compound & case & method & remark & result \\
\hline
vacancy-compensated Gd-doped Pca2₁ HfO$_2$, Gd on 6.25% of cation sites and vacancies on 1.56% of O sites & uniform switching through the tetragonal structure, (111) film, ε$_{biax}$ = +1%, one quasirandom Hf$_{30}$Gd$_2$O$_{63}$ cell & r2SCAN+rVV10 & 4f levels left out & transition-state volume per cation 33.73 Å3; calculated band gap E$_g$ (at the transition state) 4.1 eV \\
Y-substituted wurtzite AlN (33.3% cation-site substitution) & (0001) film, +3% biaxial strain, one Al$_{32}$Y$_{16}$N$_{48}$ SQS, lowest-barrier unconstrained switching path found, 48 f.u. & r2SCAN+rVV10 & - & transition-state volume per cation 25.87 Å3; c/a at the transition state 1.460; calculated band gap E$_g$ (at the transition state) 2.7 eV \\
Ca/Ge co-substituted wurtzite GaN with cation-site fractions of 12.5% Ca and 12.5% Ge & fully relaxed, one Ga$_{36}$Ca$_6$Ge$_6$N$_{48}$ SQS, lowest unconstrained polarization switching pathway found for 48 f.u. & r2SCAN+rVV10 & - & transition-state volume per cation 24.34 Å3; c/a at the transition state 1.628; calculated band gap E$_g$ (at the transition state) 1.5 eV \\
Ca/Zr co-substituted wurtzite AlN with cation-site fractions of 16.7% Ca and 16.7% Zr & (0001) film, -2% biaxial strain, one Al$_{32}$Ca$_8$Zr$_8$N$_{48}$ SQS, lowest-barrier unconstrained switching path found, 48 f.u. & r2SCAN+rVV10 & - & transition-state volume per cation 23.86 Å3; c/a at the transition state 1.621; calculated band gap E$_g$ (at the transition state) 2.0 eV \\
(Ca,W)-codoped HfO$_2$ in the non-polar Pbcn phase, with Ca on 6.25% and W on 6.25% of cation sites & fully relaxed, single Hf$_{28}$Ca$_2$W$_2$O$_{64}$ SQS & r2SCAN+rVV10 & - & cell volume per cation 36.55 Å3 \\
polar Pca2₁ ZrO$_2$ with cation-site fractions of 6.25% Ca and 12.5% Ta & fully relaxed, single Zr$_{26}$Ta$_4$Ca$_2$O$_{64}$ SQS & r2SCAN+rVV10 & - & cell volume per cation 33.87 Å3; mean polar displacement of the anions from their fluorite sites 0.267 angstrom \\
polar Pca2₁ HfO$_2$ with cation-site fractions of 6.25% Y and 6.25% Nb & uniform switching through the tetragonal structure, (001) film, ε$_{biax}$ = 0%, one quasirandom Hf$_{28}$Y$_2$Nb$_2$O$_{64}$ cell & r2SCAN+rVV10 & - & transition-state volume per cation 33.38 Å3; calculated band gap E$_g$ (at the transition state) 3.7 eV \\
vacancy-compensated In-doped Pca2₁ ZrO$_2$, In on 6.25% of cation sites and vacancies on 1.56% of O sites & uniform switching through the tetragonal structure, (001) film, ε$_{biax}$ = 0%, one quasirandom Zr$_{30}$In$_2$O$_{63}$ cell & r2SCAN+rVV10 & - & transition-state volume per cation 34.09 Å3; calculated band gap E$_g$ (at the transition state) 3.9 eV \\